Computed values

Li₃PSeS₃ (Amm2) was studied in hybrid DFT (HSE06) (remark: doubtful: it includes the strain energy of another functional's geometry), where its configurational energy (Cm ordering taken as zero) equals 2.182 meV per atom.
Ge₂BiSbTe₅ (P1) (ordering with P1 symmetry, 44% of pairs unlike) was studied in DFT (LDA) (remark: doubtful: it includes the strain energy of another functional's geometry), where its configurational energy (Cm ordering taken as zero) equals -2.697 meV per atom.
Within DFT (r2SCAN), ZnCd3S4 (Cm) (P1 order with 46% unlike pairs) is found to have a configurational energy (Cm ordering taken as zero) of -6.744 meV per atom.
Within MACE-MPA-0 (machine-learned potential), Cd₂SSe (Pmc2₁) is found to have a configurational energy (Cm ordering taken as zero) of -3.544 meV per atom.
GaAlAs2 (P1) (P1 order) was studied in DFT (r2SCAN), where its configurational energy (Cm ordering taken as zero) equals -0.021 meV per atom.
Within revPBE, Hg₂SSe (Cm) (remark: doubtful: it includes the strain energy of another functional's geometry) is found to have a configurational energy (Cm ordering taken as zero) of 1.251 meV per atom.
PbSiGe₂ (Cm) (ordering with P1 symmetry, 50% of pairs unlike) was studied in DFT (PBEsol) (remark: doubtful: it includes the strain energy of another functional's geometry), where its configurational energy (Cm ordering taken as zero) equals 44.52 meV per atom.
Within optB86b-vdW, Sn₅Ge₃O₈ (P4mm) (ordering with P4mm symmetry, 33% of pairs unlike) (remark: doubtful: it includes the strain energy of another functional's geometry) is found to have a configurational energy (Cm ordering taken as zero) of 0.821 meV per atom.
Ge₂Sb₂Te₅ (P-1) was studied in DFT (PBE) (remark: doubtful: the cells may differ in a second way, such as a distortion that only some of them made, so their differences needn't come from the stated change), where its configurational energy (Cm ordering taken as zero) equals 17.01 meV per atom.
In₂GeSiO₇ (C2/m) (ordering with C2/m symmetry, 0% of pairs unlike) was studied in MS2 (remark: doubtful: it includes the strain energy of another functional's geometry), where its configurational energy (Cm ordering taken as zero) equals 2.613 meV per atom.
Within PET-MAD-S 1.6 (machine-learned potential), TaNbC₂ (C2/m) (R-3m ordering) is found to have a configurational energy (Cm ordering taken as zero) of 0.530 meV per atom.
Within MACE-MPA-0 (machine-learned potential), Pt₃Se₂Te₄ (C2/m) (ordering with C2/m symmetry, 39% of pairs unlike) (remark: doubtful: it includes the strain energy of another functional's geometry) is found to have a configurational energy (Cm ordering taken as zero) of 1.225 meV per atom.
Within DFT (PBE), Y₂GeSiO₇ (C2/m) (ordering with C2/m symmetry, 0% of pairs unlike) (remark: doubtful: it includes the strain energy of another functional's geometry) is found to have a configurational energy (Cm ordering taken as zero) of 0.575 meV per atom.
Within DFT (PBE), Sc₂AlGaN₄ (P-1) (ordering with P-1 symmetry, 60% of pairs unlike) is found to have a configurational energy (Cm ordering taken as zero) of -0.604 meV per atom.
Al2PAs (Pm) was studied in rSCAN (remark: doubtful: it includes the strain energy of another functional's geometry), where its configurational energy (Cm ordering taken as zero) equals 2.193 meV per atom.
CrMoN₂ (P-3m1) (ordering with P-3m1 symmetry, 62% of pairs unlike) was studied in DFT (PBE) (remark: doubtful: it includes the strain energy of another functional's geometry), where its configurational energy (Cm ordering taken as zero) equals 4.108 meV per atom.
CdZn3O4 (P1) (P1 order with 42% unlike pairs) was studied in DFT (PBEsol), where its configurational energy (Cm ordering taken as zero) equals -0.002 meV per atom.
Ga3P2As (Cc) was studied in PET-OMat-S (machine-learned potential), where its configurational energy (Cm ordering taken as zero) equals -2.855 meV per atom.
Zn₄S₂SeTe (P1) (ordering with P1 symmetry, 50% of pairs unlike) was studied in DFT (PBE), where its configurational energy (Cm ordering taken as zero) equals 6.332 meV per atom.
GeSiN₂O (Cc) was studied in hybrid DFT (HSE06) (remark: doubtful: it includes the strain energy of another functional's geometry), where its configurational energy (Cm ordering taken as zero) equals 6.464 meV per atom.
InGaAlAs₃ (Fdd2) was studied in PBE+D3(BJ) (remark: doubtful: it includes the strain energy of another functional's geometry), where its configurational energy (Cm ordering taken as zero) equals 4.165 meV per atom.